| crystal | space group | system | method | result |
|---|---|---|---|---|
| KZn2Bi2 | I4/mmm | - | G₀W₀@r2SCAN | inelastic lifetime τ of 2 eV electrons in the G0W0 approximation 14.6 fs; G0W0 electron inelastic mean free path at 2 eV 7.7 nm; G0W0 electron inelastic mean free path at 5 eV 1.8 nm; G0W0 hole lifetime at 2 eV 3.8 fs; G0W0 hole inelastic mean free path at 2 eV 2.0 nm |
| Cu3ZnGa3 | R3m | start: r²SCAN | G₀W₀@r2SCAN | inelastic lifetime τ of 2 eV electrons in the G0W0 approximation 15.4 fs; G0W0 electron inelastic mean free path at 2 eV 15.7 nm; G0W0 hole lifetime at 2 eV 14.3 fs; G0W0 hole inelastic mean free path at 2 eV 10.5 nm; G0W0 electron inelastic mean free path at 5 eV 4.0 nm |
| PtSi2 | P4/mmm | - | G₀W₀@r2SCAN | inelastic lifetime τ of 2 eV electrons in the G0W0 approximation 8.3 fs; G0W0 electron inelastic mean free path at 2 eV 8.3 nm; G0W0 electron inelastic mean free path at 5 eV 2.3 nm; G0W0 hole lifetime at 2 eV 14.6 fs; G0W0 hole inelastic mean free path at 2 eV 7.1 nm |
| ZnIn | R-3m | - | G₀W₀@r2SCAN | inelastic lifetime τ of 2 eV electrons in the G0W0 approximation 13.4 fs; G0W0 electron inelastic mean free path at 2 eV 20.5 nm; G0W0 electron inelastic mean free path at 5 eV 4.8 nm; G0W0 hole lifetime at 2 eV 13.9 fs; G0W0 hole inelastic mean free path at 2 eV 20.1 nm |
| CrB-type nickel monoboride | - | - | G₀W₀@r2SCAN | inelastic lifetime τ of 2 eV electrons in the G0W0 approximation 7.8 fs; G0W0 electron inelastic mean free path at 2 eV 3.6 nm; G0W0 electron inelastic mean free path at 5 eV 1.6 nm; G0W0 hole lifetime at 2 eV 8.9 fs; G0W0 hole inelastic mean free path at 2 eV 1.3 nm |
| Mg2NTe | P63/mmc | - | G₀W₀@r2SCAN | inelastic lifetime τ of 2 eV electrons in the G0W0 approximation 7.3 fs; G0W0 electron inelastic mean free path at 2 eV 5.4 nm; G0W0 electron inelastic mean free path at 5 eV 3.3 nm; G0W0 hole lifetime at 2 eV 18.6 fs; G0W0 hole inelastic mean free path at 2 eV 7.5 nm |
| Heusler LiAg2Sn | Fm-3m | - | G₀W₀@r2SCAN | inelastic lifetime τ of 2 eV electrons in the G0W0 approximation 29.4 fs; G0W0 electron inelastic mean free path at 2 eV 24.0 nm; G0W0 electron inelastic mean free path at 5 eV 4.1 nm; G0W0 hole lifetime at 2 eV 8.8 fs; G0W0 hole inelastic mean free path at 2 eV 8.0 nm |
| HfPo | P4/nmm | start: r²SCAN | G₀W₀@r2SCAN | inelastic lifetime τ of 2 eV electrons in the G0W0 approximation 3.4 fs; G0W0 electron inelastic mean free path at 2 eV 1.3 nm; G0W0 hole lifetime at 2 eV 5.1 fs; G0W0 hole inelastic mean free path at 2 eV 1.5 nm; G0W0 electron inelastic mean free path at 5 eV 0.8 nm |
| Cu3Ge (copper germanide) | I4/mmm | - | G₀W₀@r2SCAN | inelastic lifetime τ of 2 eV electrons in the G0W0 approximation 13.6 fs; G0W0 electron inelastic mean free path at 2 eV 16.0 nm; G0W0 electron inelastic mean free path at 5 eV 3.7 nm; G0W0 hole lifetime at 2 eV 21.1 fs; G0W0 hole inelastic mean free path at 2 eV 6.0 nm |
| Ga5Sb2 | R-3m | start: r²SCAN | G₀W₀@r2SCAN | inelastic lifetime τ of 2 eV electrons in the G0W0 approximation 8.6 fs; G0W0 electron inelastic mean free path at 2 eV 9.8 nm; G0W0 hole lifetime at 2 eV 6.2 fs; G0W0 hole inelastic mean free path at 2 eV 5.9 nm; G0W0 electron inelastic mean free path at 5 eV 3.0 nm |
| Sc3ZrN4 | Pm-3m | - | G₀W₀@r2SCAN | inelastic lifetime τ of 2 eV electrons in the G0W0 approximation 7.0 fs; G0W0 electron inelastic mean free path at 2 eV 5.6 nm; G0W0 electron inelastic mean free path at 5 eV 1.4 nm |
| PbSn2As2 | R-3m | - | G₀W₀@r2SCAN | inelastic lifetime τ of 2 eV electrons in the G0W0 approximation 11.9 fs; G0W0 electron inelastic mean free path at 2 eV 16.3 nm; G0W0 electron inelastic mean free path at 5 eV 2.3 nm; G0W0 hole lifetime at 2 eV 11.4 fs; G0W0 hole inelastic mean free path at 2 eV 9.3 nm |
| ordered AuCd0.75Zn0.25 | Pmma | start: r²SCAN | G₀W₀@r2SCAN | inelastic lifetime τ of 2 eV electrons in the G0W0 approximation 19.4 fs; G0W0 electron inelastic mean free path at 2 eV 21.8 nm; G0W0 hole lifetime at 2 eV 14.2 fs; G0W0 hole inelastic mean free path at 2 eV 16.4 nm; G0W0 electron inelastic mean free path at 5 eV 4.2 nm |
| MgSb2 | Immm | - | G₀W₀@r2SCAN | inelastic lifetime τ of 2 eV electrons in the G0W0 approximation 9.9 fs; G0W0 electron inelastic mean free path at 2 eV 8.5 nm; G0W0 electron inelastic mean free path at 5 eV 2.5 nm; G0W0 hole lifetime at 2 eV 7.2 fs; G0W0 hole inelastic mean free path at 2 eV 5.3 nm |
| Cu4CdSn | P-6m2 | - | G₀W₀@r2SCAN | inelastic lifetime τ of 2 eV electrons in the G0W0 approximation 20.0 fs; G0W0 electron inelastic mean free path at 2 eV 21.9 nm; G0W0 electron inelastic mean free path at 5 eV 4.0 nm; G0W0 hole lifetime at 2 eV 24.7 fs; G0W0 hole inelastic mean free path at 2 eV 12.3 nm |
| TiCu3 | Pmmn | start: r²SCAN | G₀W₀@r2SCAN | inelastic lifetime τ of 2 eV electrons in the G0W0 approximation 2.8 fs; G0W0 electron inelastic mean free path at 2 eV 0.8 nm; G0W0 hole lifetime at 2 eV 9.5 fs; G0W0 hole inelastic mean free path at 2 eV 2.0 nm; G0W0 electron inelastic mean free path at 5 eV 0.7 nm |
| NaBe2Bi2 | I4/mmm | start: r²SCAN | G₀W₀@r2SCAN | inelastic lifetime τ of 2 eV electrons in the G0W0 approximation 22.4 fs; G0W0 electron inelastic mean free path at 2 eV 15.4 nm; G0W0 hole lifetime at 2 eV 5.6 fs; G0W0 hole inelastic mean free path at 2 eV 3.7 nm; G0W0 electron inelastic mean free path at 5 eV 2.3 nm |
| Ti3Pt2AuO | Fd-3m | start: r²SCAN | G₀W₀@r2SCAN | inelastic lifetime τ of 2 eV electrons in the G0W0 approximation 2.3 fs; G0W0 electron inelastic mean free path at 2 eV 0.2 nm; G0W0 hole lifetime at 2 eV 7.4 fs; G0W0 hole inelastic mean free path at 2 eV 1.1 nm; G0W0 electron inelastic mean free path at 5 eV 0.3 nm |
| Po2Te | P-3m1 | - | G₀W₀@r2SCAN | inelastic lifetime τ of 2 eV electrons in the G0W0 approximation 4.8 fs; G0W0 electron inelastic mean free path at 2 eV 5.7 nm; G0W0 electron inelastic mean free path at 5 eV 6.0 nm; G0W0 hole lifetime at 2 eV 6.1 fs; G0W0 hole inelastic mean free path at 2 eV 8.5 nm |
| Sb3Te2 | R-3m | - | G₀W₀@r2SCAN | inelastic lifetime τ of 2 eV electrons in the G0W0 approximation 12.3 fs; G0W0 electron inelastic mean free path at 2 eV 12.5 nm; G0W0 electron inelastic mean free path at 5 eV 2.1 nm; G0W0 hole lifetime at 2 eV 5.6 fs; G0W0 hole inelastic mean free path at 2 eV 5.0 nm |
| Y3O2Cl | P63/mmc | start: r²SCAN | G₀W₀@r2SCAN | inelastic lifetime τ of 2 eV electrons in the G0W0 approximation 5.0 fs; G0W0 electron inelastic mean free path at 2 eV 1.7 nm; G0W0 hole lifetime at 2 eV 1.9 fs; G0W0 hole inelastic mean free path at 2 eV 0.6 nm; G0W0 electron inelastic mean free path at 5 eV 0.4 nm |
| ScTiB4 | P6/mmm | - | G₀W₀@r2SCAN | inelastic lifetime τ of 2 eV electrons in the G0W0 approximation 10.8 fs; G0W0 electron inelastic mean free path at 2 eV 5.7 nm; G0W0 electron inelastic mean free path at 5 eV 0.8 nm; G0W0 hole lifetime at 2 eV 11.8 fs; G0W0 hole inelastic mean free path at 2 eV 4.8 nm |
| IrTe2 (iridium ditelluride) | P-3m1 | - | G₀W₀@r2SCAN | inelastic lifetime τ of 2 eV electrons in the G0W0 approximation 14.1 fs; G0W0 electron inelastic mean free path at 2 eV 7.6 nm; G0W0 electron inelastic mean free path at 5 eV 2.2 nm; G0W0 hole lifetime at 2 eV 3.6 fs; G0W0 hole inelastic mean free path at 2 eV 1.1 nm |
| TlBi | P4/mmm | - | G₀W₀@r2SCAN | inelastic lifetime τ of 2 eV electrons in the G0W0 approximation 11.9 fs; G0W0 electron inelastic mean free path at 2 eV 12.6 nm; G0W0 electron inelastic mean free path at 5 eV 2.1 nm; G0W0 hole lifetime at 2 eV 4.9 fs; G0W0 hole inelastic mean free path at 2 eV 4.5 nm |
| GaAl2C | R-3m | - | G₀W₀@r2SCAN | inelastic lifetime τ of 2 eV electrons in the G0W0 approximation 16.0 fs; G0W0 electron inelastic mean free path at 2 eV 17.1 nm; G0W0 electron inelastic mean free path at 5 eV 3.1 nm; G0W0 hole lifetime at 2 eV 11.1 fs; G0W0 hole inelastic mean free path at 2 eV 7.8 nm |
| Bi4S5 | I4/m | start: r²SCAN | G₀W₀@r2SCAN | inelastic lifetime τ of 2 eV electrons in the G0W0 approximation 3.7 fs; G0W0 electron inelastic mean free path at 2 eV 2.6 nm; G0W0 hole lifetime at 2 eV 25.0 fs; G0W0 hole inelastic mean free path at 2 eV 6.0 nm; G0W0 electron inelastic mean free path at 5 eV 1.5 nm |
| AgHg3 | Pm-3m | - | G₀W₀@r2SCAN | inelastic lifetime τ of 2 eV electrons in the G0W0 approximation 12.0 fs; G0W0 electron inelastic mean free path at 2 eV 16.3 nm; G0W0 electron inelastic mean free path at 5 eV 3.9 nm; G0W0 hole lifetime at 2 eV 9.3 fs; G0W0 hole inelastic mean free path at 2 eV 9.4 nm |
| CdI2-type zirconium ditelluride | - | - | G₀W₀@r2SCAN | inelastic lifetime τ of 2 eV electrons in the G0W0 approximation 3.4 fs; G0W0 electron inelastic mean free path at 2 eV 0.8 nm; G0W0 electron inelastic mean free path at 5 eV 1.3 nm; G0W0 hole lifetime at 2 eV 6.1 fs; G0W0 hole inelastic mean free path at 2 eV 2.6 nm |
| ordered CuIn1.5Al0.5 | P4/mmm | - | G₀W₀@r2SCAN | inelastic lifetime τ of 2 eV electrons in the G0W0 approximation 13.1 fs; G0W0 electron inelastic mean free path at 2 eV 17.6 nm; G0W0 electron inelastic mean free path at 5 eV 3.6 nm; G0W0 hole lifetime at 2 eV 14.4 fs; G0W0 hole inelastic mean free path at 2 eV 13.6 nm |
| Pb3As2 | R-3m | - | G₀W₀@r2SCAN | inelastic lifetime τ of 2 eV electrons in the G0W0 approximation 11.4 fs; G0W0 electron inelastic mean free path at 2 eV 13.6 nm; G0W0 electron inelastic mean free path at 5 eV 2.1 nm; G0W0 hole lifetime at 2 eV 13.7 fs; G0W0 hole inelastic mean free path at 2 eV 9.7 nm |
| eta-AuSn4 | Ccce | - | G₀W₀@r2SCAN | inelastic lifetime τ of 2 eV electrons in the G0W0 approximation 13.1 fs; G0W0 electron inelastic mean free path at 2 eV 10.5 nm; G0W0 electron inelastic mean free path at 5 eV 1.7 nm; G0W0 hole lifetime at 2 eV 9.5 fs; G0W0 hole inelastic mean free path at 2 eV 8.1 nm |
| Ca2YCu | Cmcm | start: r²SCAN | G₀W₀@r2SCAN | inelastic lifetime τ of 2 eV electrons in the G0W0 approximation 2.7 fs; G0W0 electron inelastic mean free path at 2 eV 0.8 nm; G0W0 hole lifetime at 2 eV 2.3 fs; G0W0 hole inelastic mean free path at 2 eV 1.1 nm; G0W0 electron inelastic mean free path at 5 eV 0.2 nm |